| Compound | Space group | Case | Method | Remark | Random-phase approximation (RPA) energy to liberate solid tellurium [eV per Te atom] |
|---|---|---|---|---|---|
| rhombohedral Sc2GeTe4 | R-3m | reaction: release_Te | the RPA on a reaction (on r2SCAN's orbitals, with some energies from r2SCAN+rVV10) | with the correction of another form of a product | -0.53 |
| tetragonal TlGaTe2 | I4/mcm | - | the RPA on a reaction (on r2SCAN's orbitals, with some energies from r2SCAN+rVV10) | with the correction of another form of a product | 0.93 |